{"compound": "manganese tellurite", "space_group": "Pnma", "method": "r2SCAN+U", "magnetization M [Bohr magnetons per atom]": 0.0}
{"compound": "Au3 In3 Nd1", "space_group": "Pmmn", "method": "r²SCAN", "shear modulus G [GPa]": 25, "Young's modulus [GPa]": 67.3}
{"compound": "Na2CaI4", "space_group": "Cmmm", "method": "HSE", "computed Eg [eV]": 5.0}
{"compound": "Se5 Zr1", "space_group": "Cmcm", "system": "non-spin-polarized", "method": "r²SCAN", "formation enthalpy [eV/atom]": -0.8}
{"compound": "Ag1 O2 Pt1", "space_group": "P2/m", "method": "HSE", "computed Eg [eV]": 1.8}
{"compound": "SrNiTeO6", "space_group": "P312", "method": "HSE", "E (HSE06) [GPa]": 146, "shear modulus G [GPa]": 56.8, "modulus of volume elasticity [GPa]": 113, "G_min [GPa]": 37.4}
{"compound": "cubic cobalt monogermanide", "method": "r²SCAN", "formation enthalpy [eV/atom]": 0.0}
{"compound": "C1 Cr2 Ir2", "space_group": "R-3m", "method": "r²SCAN", "shear modulus G [GPa]": 189, "Young's modulus [GPa]": 466}
{"compound": "Ta3NbV4O20", "space_group": "Pm", "method": "derived from G0W0 from HSE06", "G0W0 correction to the HSE06 band gap [eV]": 0.69}
{"compound": "Au1 Li1 S1", "space_group": "Fddd", "method": "r²SCAN", "computed Eg [eV]": 1.8}
{"compound": "Mg8ZnN6", "space_group": "P63/mcm", "method": "r²SCAN", "magnetization M [Bohr magnetons per atom]": 0.0}
{"compound": "ordered ZnSe0.75S0.25", "space_group": "R3m", "method": "r²SCAN", "shear modulus G [GPa]": 31, "Young's modulus [GPa]": 81}
{"compound": "Ga3 Mn5", "space_group": "Cmmm", "method": "PBEsol+DMFT at 600 K with a fixed double counting, paramagnetic", "computed paramagnetic-phase band gap from dynamical mean-field theory [eV]": 0.0, "maximum DMFT instantaneous local moment √⟨m_z²⟩ [μB]": 3.47, "largest persistent on-site moment along one axis in the paramagnetic DMFT solution [μB]": 3.23}
{"compound": "Ag1 Bi5 S8(31-2) slab", "space_group": "C2/m", "method": "r²SCAN", "surface energy σ [J m-2]": 0.3}
{"compound": "Tc4 U1 Zr3", "space_group": "Pmmm", "method": "r²SCAN", "shear modulus G [GPa]": 67, "Young's modulus [GPa]": 179}
{"compound": "Co1 Sc2 Zn1", "space_group": "P4/mmm", "method": "r²SCAN", "formation enthalpy [eV/atom]": -0.4}
{"compound": "Ag1 In1 Se4 Si1", "space_group": "I-4", "method": "HSE", "computed Eg [eV]": 2.3}
{"compound": "BiSe2", "space_group": "C2/m", "method": "r2SCAN+rVV10", "formation enthalpy [eV/atom]": -0.3}
{"compound": "CdIn4Sb4S", "space_group": "Cm", "method": "r2SCAN+rVV10", "density [g/cc]": 5.55, "energy relative to competing phases [meV/atom]": 35, "atomization energy per atom [eV/atom]": 2.90}
{"compound": "Al1 Cu1 Li2", "space_group": "F-43m", "method": "r²SCAN", "density [g/cc]": 3.19, "energy relative to competing phases [meV/atom]": 8, "atomization energy per atom [eV/atom]": 2.83, "D(EF) [per eV per atom]": 0.31}
{"compound": "gadolinium ruthenate", "space_group": "Fd-3m", "system": "double counting: fixed, bands: pbesol, kelvin: 600", "method": "PBEsol+DMFT at 600 K with a fixed double counting", "magnetic-ion contribution to the states at the poorer edge of the DMFT gap (0 if there is no gap or a wide band sets it) [%]": 0.00}
{"compound": "Be1 Hg1 Te2", "space_group": "I-42d", "system": "carriers: electrons", "method": "PBEsol, with HSE06's band energies", "remark": "not converged", "μe ∥ c in a uniaxial crystal [cm²/(V s)]": 91}
{"compound": "B6 Hf1 Mg7 O18", "space_group": "R-3", "method": "r²SCAN", "shear modulus G [GPa]": 48, "Young's modulus [GPa]": 128}
{"compound": "LuHf2N", "space_group": "Cmmm", "method": "r²SCAN", "average volume per atom [Å3/atom]": 19}